Within optB86b-vdW on r2SCAN geometries, bismuth substituting for nitrogen in TiTaN2 (No. 141) (ordered phase of the alloy) (remark: not checked against measurements) is found to have a solution energy (against bulk Bi and N2) of 12.03 eV. Within RPBE on r2SCAN geometries, iron substituting for silicon in Mo3Si (No. 223) (remark: not checked against measurements) is found to have a solution energy (against bulk Fe and bulk Si) of 1.49 eV.